First-principles data

* MnCuGa, (11-20) film, film thickness ~8 Å: PBEsol N(E) within ~0.2 eV of E_F 0.709 states/eV per atom, spin polarization ratio near the Fermi energy -45.77 %, highest spin magnetic moment among all atomic sites 3.350 Bohr magnetons